Computed values

## CrFe3S6 (R-3)
MACE-MPA-0 (machine-learned potential) results
enthalpy of formation: -0.42 eV atom⁻¹

## Mg₃Hg₄Se₂Te₅ (#160), ε_[0001] = +1.6%, uniaxial
DFT-HSE06 results
mean transverse strain ε_trans: -0.418 %

## ordered Sr₀.₂₅Ca₀.₇₅Cu (#156), ε_[11̄00] = +2%, uniaxial
DFT-r2SCAN results
lattice parameter a: 4.242 Å
cell parameter along the c axis: 14.48 Å
mass per unit volume: 3.449 g/cm3
avg. NN distance rNN: 2.740 Å
minimum first-shell coordination distance d_min of Sr: 3.173 Å
maximum first-shell Sr–neighbour separation r_max: 3.227 Å

## Cu₂Se₃ (#71)
MACE-MPA-0 (machine-learned potential) results
lowest optical-branch frequency at the BZ center (negative for an imaginary mode): 32.12 cm-1

## BaB₂PbO₆ (#148)
SevenNet-0 (machine-learned potential) results
isotropic shear modulus μ (Hill approximation): 29.87 GPa
E_Hill: 79.08 GPa
elastic tensor component C11: 150.9 GPa
elastic tensor component C12: 61.93 GPa
elastic tensor component C13: 53.77 GPa
elastic tensor component C33: 77.07 GPa

## Rh₂Pt₅ (#12)
PET-OMAD-S (machine-learned potential) results
enthalpy of formation: -0.02 eV atom⁻¹

## In₅BP₃Sb₃ (#156)
SevenNet-0 (machine-learned potential) results
isotropic shear modulus μ (Hill approximation): 14.21 GPa
E_Hill: 38.68 GPa
elastic tensor component C11: 70.78 GPa
elastic tensor component C12: 34.64 GPa
elastic tensor component C13: 33.93 GPa
elastic tensor component C33: 72.74 GPa

## WMo₂O₆ (#21)
DFT-r2SCAN results
N(E) within ~0.2 eV of EF: 0.636 states/eV per atom